1. Ir(111)-(2×2) with 0.25 ML of O in fcc sites, surface Ir atom (bonded to O and 9 Ir, and to Hf of the adsorbate; 1.3 Å below the adsorbate-free surface's top heavy atom) beside reacted HfI4 (split into HfI3 (on Ir and O) and I (on Ir)), coverage = 0.98/nm2: RPBE ΔSCF on r2SCAN+rVV10 geometries (remark: its lab check passed, but had no case like this; other products may be lower) binding energy E$_{b}$ of the iridium 4f7/2 level with respect to the Fermi energy after calibration to one experimental line 60.68 eV, Ir 4f7/2 relative binding energy (substrate line set to zero) -0.13 eV